Simulation summary

Formula, Symmetry, Case, Theory, Remark, Result
CoAgZn2, P4/mmm, -1% biaxial strain in the (001) plane, PW91, doubtful, density of states within about 0.2 eV of the Fermi energy 0.573 states/eV per atom
InGaNSb, "P3m1, no. 156", keeping the InAlNSb lattice, PBE+D4, -, density of states within about 0.2 eV of the Fermi energy 0.206 states/eV per atom
ZrSnTe4, -, sheet, PBEsol, -, density of states within about 0.2 eV of the Fermi energy 0.337 states/eV per atom
titanium monoantimonide, "P6_3/mmc, no. 194", -, PBE, -, density of states within about 0.2 eV of the Fermi energy 0.682 states/eV per atom
TiReSe4, "P-6m2, no. 187", -, PBE+D3(BJ), -, density of states within about 0.2 eV of the Fermi energy 0.642 states/eV per atom; spin polarisation in the vicinity of the Fermi level 25.57 %; maximum local spin moment 0.410 Bohr magnetons
CoCuAl, "F-43m, no. 216", "+1.5% (111) biaxial strain, out-of-plane dimension fixed", PBEsol, -, density of states within about 0.2 eV of the Fermi energy 1.170 states/eV per atom; average Fermi velocity 2.391 10⁵ m/s; spin polarisation in the vicinity of the Fermi level -50.72 %; maximum local spin moment 0.881 Bohr magnetons
HgAl5, "P-6m2, no. 187", keeping the HgGa5 lattice, PBEsol, -, density of states within about 0.2 eV of the Fermi energy 0.432 states/eV per atom
δ′-NbN, P63/mmc, +2% uniaxial strain along [0001], optB88-vdW, -, density of states within about 0.2 eV of the Fermi energy 0.196 states/eV per atom; average Fermi velocity 3.989 10⁵ m/s; energy difference ΔE with respect to the unstrained lattice 7.299 meV atom⁻¹; stress along the uniaxial loading direction (positive for tension) 10.89 GPa